tetragonal V$_{3}$Se$_{2}$ (#139)
functional: hybrid DFT (HSE06)
density of states within about 0.2 eV of the Fermi energy: 0.394 states/eV per atom

orthorhombic ScTaN$_{2}$O (#46)
functional: hybrid DFT (HSE06)
calculated electronic band gap: 1.86 eV

tetragonal SrHgIn$_{2}$Ge (#107), -2.4% biaxial strain in the (110) plane, other dimensions held
functional: hybrid DFT (HSE06)
calculated electronic band gap: 0.00 eV

orthorhombic MgPb$_{2}$SSe$_{2}$ (#36)
functional: BLYP
remark: doubtful: it relaxed to a cell whose proportions differ from the given one's by over 8%
cell volume per atom: 33.1 Å3/atom

tetragonal SnCdSe$_{2}$ (#115)
functional: PET-OMat-S (machine-learned potential)
ΔH$_{f}$: -0.41 eV per atom

monoclinic W$_{3}$Ge$_{5}$As (#5)
functional: r2SCAN+SOC
density of states within about 0.2 eV of the Fermi energy: 0.320 states/eV per atom

tetragonal VAu$_{3}$Cu$_{2}$ (#123)
functional: PET-MAD-S 1.6 (machine-learned potential)
remark: not the ground state
ΔH$_{f}$: -0.02 eV per atom

hexagonal ZrAg$_{3}$ (#194)
functional: DFT (PBEsol)
C$_{33}$: 217.4 GPa
C$_{44}$: 44.18 GPa
Hill-averaged Poisson ratio: 0.428

orthorhombic rubidium hydrosulfide (#63), on the lattice of KHS
functional: r2SCAN-L
calculated direct band gap: 3.645 eV

tetragonal ZrV (#129)
functional: DFT (PBEsol)
phonon-induced electrical resistivity parallel to the basal plane at 300 K: 35.89 μΩ cm
c-axis ρ$_{e}$-ph at 300 K: 64.53 μΩ cm
λ: 0.749
electron mean free path (EMFP) at 300 K: 2.329 nm

Fe6Sn3SiGe2 (Immm)
functional: AM05
density of states within about 0.4 eV of the Fermi energy: 0.777 states/eV per atom
excess enthalpy over a mechanical mixture of Fm$\bar{3}$m Fe$_{2}$SnGe and Fm$\bar{3}$m Fe$_{2}$SnSi: 4.406 meV atom⁻¹

monoclinic Cu$_{2}$Ge$_{4}$Sb$_{5}$As (#8)
functional: DFT (r2SCAN)
ΔH$_{f}$: 0.05 eV per atom

monoclinic P$_{2}$Se (#11)
functional: r2SCAN+D3(BJ)
cell volume per atom: 21.0 Å3/atom

rhombohedral In$_{7}$PAs$_{6}$ (#160), +2% uniaxial strain along [11-20], other dimensions held
functional: DFT (r2SCAN)
strain energy E$_{s}$: 3.551 meV atom⁻¹
uniaxial stress (+ tensile, − compressive): 1.986 GPa

orthorhombic Zr$_{2}$MoN (#71)
functional: DFT (PBEsol)
remark: without LO-TO splitting
highest optical phonon frequency at Γ: 723 cm-1

ScSb2Se2S2Br (C2/m)
functional: hybrid DFT (HSE06)
remark: doubtful: it includes the strain energy of another functional's geometry
excess enthalpy over a mechanical mixture of C2/m ScSb$_{2}$S$_{4}$Br and C2/m ScSb$_{2}$Se$_{4}$Br: -11.96 meV atom⁻¹